Computed values

BLYP predicts that VTi7 (space group P-6m2, hexagonal) has an electronic DOS in a window of about ±0.2 eV centered on the Fermi energy of 1.352 states/eV per atom.
TPSS predicts that Mg2Cu3O5 (space group I-4m2) (remark: doubtful: it includes the strain energy of another functional's geometry) has a formation enthalpy of -1.26 eV per atom.
DFT (PBEsol) predicts that AlYO3 (space group P3m1) (+1% biaxial strain in the (0001) plane) has a strain perpendicular to the (0001) plane of -1.660 %.
DFT (PBE) predicts that vacancy-ordered double perovskite Rb2TeCl6 (space group Fm-3m) (-2.4% biaxial strain in the (001) plane) has a hole effective mass (harmonic mean over directions) of 1.948 m0, an E(ε) − E(0) of 2.494 meV per atom and a mean in-plane stress (negative in compression) of -0.460 GPa.